Computed values

Q: What does HSE give for Mg3Zn5S5Se3 in P3m1?
A: The calculated maximum bandgap in the neighbourhood of the Fermi energy is 2.650 eV and the calculated ε(lowest unoccupied) − ε(highest occupied) is 2.650 eV.

Q: What does r²SCAN+SOC give for the (110) surface of ScAgZn2 in F-43m (11.3 Å film) (remark: doubtful: it includes the strain energy of another functional's geometry)?
A: The surface formation energy is 1.27 J/m².

Task: estimate the DFT-LDA result for the (10-10) surface of Ta5Mo in P-3m1 (4.0 Å film).
Answer: average DOS within approximately ±0.2 eV of the Fermi level 1.538 states/eV per atom

Task: estimate the r²SCAN result for Cu₅Mo in #123.
Answer: lattice parameter along the a axis 2.557 Å, c-axis length 11.17 Å, crystal density 9.404 g/cc, mean nearest-neighbour (NN) spacing 2.533 Å and minimum nearest-neighbour distance 2.523 Å

Q: What does HSEsol give for Ni₃V₂(100) in #63 (19.0 Å film)?
A: The calculated E_gap is 0.00 eV.

Task: estimate the r²SCAN result for Fe₂La₂P₂N in #12.
Answer: lattice parameter along the a axis 10.88 Å, lattice parameter b 3.784 Å, c-axis length 6.846 Å, crystal density 6.657 g/cc, mean nearest-neighbour (NN) spacing 2.166 Å and angle β between the conventional lattice vectors a and c 124.5 °

Q: What does r²SCAN give for the Au_{Pt} defect in PtTi₃ in #223 (1 in 8)?
A: The energy of substitution is 1.18 eV.

Q: What does r²SCAN give for the neutral Bᵢ defect in InAg₃La₃ in #2 (28-atom cell)?
A: The average DOS within approximately ±0.4 eV of the Fermi level is 0.904 states/eV per atom.